Compound; Symmetry; Case; Method; Result; lab value
CsCl-type caesium iodide; Pm-3m; P = 1 GPa; r²SCAN; "shear modulus (VRH average) 9.84 GPa; Hill Young's modulus EH 24.80 GPa; elastic constant C11 29.87 GPa; elastic constant C12 10.84 GPa; elastic constant C44 10.07 GPa"; "CsI (CsCl structure, Pm-3m) at ambient pressure: C12 = 6.6 GPa (298 K, adiabatic); CsI (Pm-3m) at ambient pressure: shear modulus = 7.4 GPa (298 K, Hill average of single-crystal elastic constants, ultrasonic), Young's modulus = 18 GPa, C11 = 24.5 GPa (single crystal, 293 K, ultrasonic); CsI (cesium chloride, Pm-3m) at ambient pressure: C44 = 6.2 GPa (single crystal)"
Cl4Cs3Fr; Cmmm; -; N12; "shear modulus (VRH average) 6.28 GPa; Hill Young's modulus EH 16.02 GPa; polycrystalline Poisson's ratio ν (Hill average) 0.276; isotropic aggregate VP 2.365 km s⁻¹; speed of sound (shear waves, polycrystal) 1.315 km s⁻¹"; -